crystal; symmetry; functional; formation energy [eV/atom]
Al2Ga2As3Sb; No. 38; OFR2; -0.37